Calculated properties

Ru(0001) + 1/4 ML O (hcp hollows, 2×2), band of the skeletal bend at CH bonded to two C and Pt (mixed with the skeletal bend at C bonded to three C and Pt; the lower in wavenumber of 2 such; one mode per cell) at the reacting site after the step Pt(MeCp)Me3 → Pt(MeCp)Me2* + Me*, in-plane cell area of 1.0 nm² by DFT (PBEsol) (remark: not checked against measurements; the product may have lower forms) -> IR intensity per cell from the dynamic dipole normal to the surface 2.6 km/mol
decomposition of adsorbed Al(CH<sub>3</sub>)<sub>2</sub>Cl to adsorbed Al(CH<sub>3</sub>)Cl and CH<sub>3</sub> over Al/Ir-terminated IrAl(110) with 15.6 preadsorbed iridium atoms per square nanometer, in-plane cell area 1.02 nm² by RPBE//rev-vdW-DF2 (remark: a bond is so stretched that an adsorbate may be little more than its pieces; an adsorbed state may be short-lived; it may split as it lands; further bonds break past the saddle) -> reaction barrier measured from the adsorbed reactant 0.05 eV
(101) face of low-cristobalite SiO<sub>2</sub> carrying 4.9 F atoms per nm², one impact of a neutral 25 eV Ar atom, normal incidence, impact parameter 0.67 Å to F (0.9 Å above the top) and 1.21 Å to Si (0.6 Å below the top), slab at 0 K by PBEsol on r2SCAN geometries (remark: not checked against measurements; one trajectory, not a mean) -> permanent energy change of the relaxed substrate and any sputtered or scattered species at rest, referenced to the unbombarded substrate and free projectile 3.04 eV
C_i near the interface of nitrided SiO<sub>2</sub> with polar-face 4H-SiC, 5.6 Å into the amorphous SiO2 from interface 1, the Si face, (0001), of 4H-SiC against nitrided SiO2, bonded to 1 O + 1 Si at charge +2, bonded to 1 O + 2 Si at charge -1 by r2SCAN meta-GGA (remark: one site in one model; one charge is only metastable; includes a wider rearrangement of the stack; not converged with the cell's size; the same calculation in HSE06 missed its lab check) -> defect level (+2/+1) above E<sub>V</sub> of 4H-SiC -1.26 eV
reaction HI* → H* + I* on Rh(111) precovered with 2.5 Me-amd per nm², 1.57 nm² cell, Me-amd: N,N'-dimethylacetamidinate by harmonic transition-state theory on RPBE//rev-vdW-DF2 (remark: any barrier to entering the layer is left out; the saddle is mainly another motion than the bond's breaking) -> log10 of the reactive sticking coefficient at 300 °C, neglecting site blocking by the layer -5.3
calcium and zirconium co-doped AlN, hexagonal BN-like polymorph with planarity enforced, 16.7% and 16.7% of cation sites respectively, on a wurtzite-phase (0001) template at -1% epitaxial strain, single quasirandom Al<sub>32</sub>Ca<sub>8</sub>Zr<sub>8</sub>N<sub>48</sub> supercell by r2SCAN+rVV10 -> mean q<sub>B</sub>(Al) 2.50 e, mean q<sub>B</sub>(Ca) 1.39 e, mean q<sub>B</sub>(Zr) 2.29 e, mean q<sub>B</sub>(N) -2.28 e
perovskite SrTiO<sub>3</sub>:Ba (4 Ba_Sr per 8 f.u.), one quasi-random cell, (110) film at -2% biaxial strain, space group Ama2, pseudocubic axes a ≤ b, single domain at 0 K and fixed strain by DFT-LDA (remark: the same calculation in r2SCAN+rVV10 missed its lab check; for one orientation of the dopants; the cell is polar, so this may be a frozen ferroelectric's response; omits the quantum motion that keeps real SrTiO3 non-polar) -> ⟨ε<sub>s</sub>⟩ 124, out-of-plane static dielectric constant 136, static κ along the a axis 133, b-axis static k value 133, static permittivity ε<sub>c</sub> 107
non-crystalline In–Ga–Zn oxide with [In]:[Ga]:[Zn] = 10:1:1, Zn atom (bonded to 4 O and 1 H; to 4 O without the defect; 1.97 Å from the defect) at an O vacancy holding one H (charge +1; as H on metal; the missing O was bonded to 1 In, 1 Ga and 1 Zn; nearest metals Ga at 1.8 Å, Zn at 2.0 Å, In at 2.2 Å, In at 3.3 Å and In at 3.7 Å) by r2SCAN meta-GGA (remark: such values missed their lab check; a learned potential made the glass; the structure isn't a minimum in HSE06) -> ⁶⁷Zn quadrupole coupling constant (C_Q) 29.2 MHz, EFG asymmetry parameter η 0.18
aminated (001)-oriented monoclinic HfO<sub>2</sub> with surface densities of 3.8 nm⁻² for bridging NH<sub>2</sub> and 3.8 nm⁻² for bridging OH, surface O atom (bonded to H and 2 Hf; donating an H bond to O; 0.4 Å below the adsorbate-free surface's top heavy atom) beside reacted hexafluorobutadiene (split into C4F5 (on O) and F (on Hf)), adsorbed at a surface density of 0.95 × 10¹⁴ per cm² by r2SCAN+rVV10 (remark: the surface is metastable, as it has a lower form; other products may be lower) -> d_O-H 0.99 angstrom, shortest O–Hf bond length 2.08 angstrom, distance from O to its farthest bonded Hf neighbor 2.13 angstrom, H···O distance of the donated hydrogen bond 1.78 angstrom
bare α-Al2O3(1-102), ordered monolayer of the phosphonic acid C6H7O3P (R-PO(OH)2 → RPO3H* + H*, R = phenyl, H* on a surface anion), 2.74 molecules per nm², 2 per cell by rev-vdW-DF2 (remark: this kind of calculation missed its lab check; protons moved, so the layer isn't quite the equation's product) -> d<sub>SAM</sub> (top uncoated-surface atom to top adsorbate atom, excl. H) 5.0 angstrom
low-density a-InGaZnO<sub>4</sub> (ρ = 5.24 g/cm³), O atom (neighbours Ga at 1.86 Å (which has 4 O), In at 2.19 Å (5 O), In at 2.33 Å (5 O), In at 2.36 Å (5 O)), pristine, quenched model 5, 1 eV broadening, energies calibrated against the measured ZnO peak by LAK with a full core hole on r2SCAN geometries (remark: not checked against measurements; a learned potential made the glass) -> O K-edge σ<sub>abs</sub> at peak 1 of 3 0.86 Mb, O K-edge XANES peak height (absolute cross section, 2nd of 3 peaks) 0.86 Mb, O K-edge absorption cross section at the 3rd of 3 peaks 0.84 Mb
zinc-blende SiGe in F-43m, Fe on Si's site, an ordered alloy, in its lowest form at each charge by HSE06 hybrid DFT (remark: the spin is unsure; not checked against measurements) -> ΔE<sub>f</sub> (q = 0) at a hydrostatic volume change ΔV/V<sub>0</sub> = -1.5% 26 meV, ΔE<sub>f</sub> (q = 0) at a hydrostatic volume change ΔV/V<sub>0</sub> = +1.5% -28 meV, formation energy shift for q = 0 under -2% in-plane biaxial strain on (001), energetically preferred orientation -82 meV, formation energy shift for q = 0 under +2% in-plane biaxial strain on (001), energetically preferred orientation -185 meV, change in defect formation energy at -1% strain under uniaxial stress along [110] for charge state 0, most favorable orientation -59 meV, change in defect formation energy at +1% strain under uniaxial stress along [110] for charge state 0, most favorable orientation -42 meV